Computed values

monoclinic S4 Si1 Zr1 (P2/m) by r²SCAN+D3(BJ) -> calculated density 3.334 g/cm^3, mean nearest-neighbor separation 2.384 Å, average distance d_avg from Si to the 6 nearest atoms 2.353 Å, average distance d_avg from Zr to the 6 nearest atoms 2.544 Å
tetragonal Hg4 Pd1 Zr3 (I4/mmm) by r2SCAN -> density of states N(E) averaged over approximately EF ± 0.4 eV 0.862 states/eV per atom, Hill-averaged shear modulus GH 33.29 GPa, modulus of elasticity (Hill average) 90.82 GPa, Poisson's ratio (Voigt–Reuss–Hill average) 0.364, longitudinal sound speed in the polycrystalline material 3.619 km s⁻¹, S-wave velocity of the polycrystalline material 1.673 km s⁻¹
triclinic Cu1 Sn3 Sr3 (P-1), substitutional calcium on the strontium site (Ca_Sr) (14-fold site), 1 out of 12 by PBEsol -> density of states N(E) averaged over approximately EF ± 0.4 eV 0.370 states/eV per atom
rhombohedral Al7 Ca1 Cu2 Y2 (R-3m) by r²SCAN+rVV10 -> density of states N(E) averaged over approximately EF ± 0.4 eV 0.364 states/eV per atom
cubic Ag1 Cl6 Fr2 In1 (Fm-3m), neutral indium vacancy (V_In), supercell of 40 atoms by N12 (remark: doubtful: the moment doesn't fit the electron count, so bands are partly filled on this k-mesh) -> net spin magnetization integrated over the cell 1.75 μB, maximum local spin moment 0.194 μB
monoclinic Fe1 Na1 O2 (Pc), substitutional chlorine on the oxygen site (Cl_O) (site 2 of 2), 1 out of 16 by r²SCAN+rVV10 -> net spin magnetization integrated over the cell 1 μB, maximum local spin moment 3.689 μB
monoclinic ordered CdS0.2Se0.4Te0.4 (Cm), (010) face, 8.8 Å thick layer by r2SCAN -> surface formation energy 0.31 J/m^2
orthorhombic Au1 Ga1 (Pnma), substitutional lead on the gallium site (Pb_Ga), 1 out of 16 by r2SCAN -> lattice parameter a 6.212 Å, unit-cell parameter b 3.681 Å, lattice parameter c 6.381 Å, mean dopant-site bond length (CN = 8) 2.978 Å, ΔV/V (per-atom volumes) 2.810 %